Calculated properties

Q: What does r2SCAN+rVV10 give for YNiTiS5 (space group C2/m)?
A: The energy of formation is -1.4 eV/atom.